{"formula": "fluorite calcium fluoride", "case": "(331) surface plane, F-terminated, with Ca beneath", "xc": "r²SCAN", "outer atoms move out from slab middle (F) [Å]": 0.00}